| Crystal | Symmetry | Functional | Computed smallest direct gap [eV] |
|---|---|---|---|
| La3CdAlS7 | P63, #173 | r2SCAN | 2.83 |